Compound	Space group	Theory	Result
C16H18O2	C2/c	hybrid DFT (HSE06)	theoretical energy gap 4.54 eV
SrS3O9	P21	r2SCAN shifted to the HSE06 gap	direct absorption edge (α = 1 μm⁻¹) 5.09 eV; theoretical blueshift of the absorption onset from the bandgap 0.07 eV; direct absorption edge (α = 10 μm⁻¹) 5.10 eV; α at 589 nm (direct transitions only) 0.00 per μm; maximum theoretical PV efficiency for a 0.5-micrometer-thick absorber (direct absorption only) 0.0 %
InRhF6	R-3	DFT (r2SCAN)	elastic tensor component C15 -2.5 GPa
Cs3Sc(AsO4)2	P-3m1	DFT (r2SCAN)	average electron effective mass 0.70 m₀
TiMoBi	Cmcm	r2SCAN+rVV10	electric field gradient (EFG) V_zz at titanium nuclei 1.23 ×10²¹ V/m²; Ti quadrupolar asymmetry parameter η_Q 0.13; magnitude of e²qQ/h at the Ti site 7.36 MHz; frequency of the uppermost Ti NQR line 1.57 MHz; electric field gradient (EFG) V_zz at molybdenum nuclei 4.51 ×10²¹ V/m²; Mo quadrupolar asymmetry parameter η_Q 0.03
BaAlAs2	Immm	r2SCAN+rVV10	average interband ε₂ between 800 and 2500 nm 8.1
Ti6Pd5Sn	Immm	DFT (r2SCAN)	volume per atom 16.1 Å³ per atom
CaZrAs	P4/nmm	DFT (r2SCAN)	interband part of Im ε(ω) at a photon energy of 0.5 eV 0.35; interband part of Im ε(ω) at a photon energy of 0.75 eV 4.9; interband part of Im ε(ω) at a photon energy of 1 eV 11; interband part of Im ε(ω) at a photon energy of 1.25 eV 11; interband part of Im ε(ω) at a photon energy of 1.5 eV 15; interband part of Im ε(ω) at a photon energy of 2 eV 11
YPtAl	Pnma	DFT (r2SCAN)	elastic tensor component C11 166 GPa; elastic tensor component C12 89.8 GPa; elastic tensor component C13 96.6 GPa; elastic tensor component C22 191 GPa; elastic tensor component C23 96.0 GPa; elastic tensor component C33 172 GPa
Mg3Zn2Ga4	C2/m	DFT (r2SCAN)	elastic tensor component C46 -6.5 GPa
HfTi2Ni2Pd2As4	Pm	DFT (r2SCAN)	worst-axis ρ_0λ 186 ×10⁻¹⁶ Ω m²
YZnF6	Fm-3m	DFT (r2SCAN)	Curie point 169 K; mean-field ordering temperature 223 K; Weiss temperature θ_W 223 K; magnon bandwidth 237 meV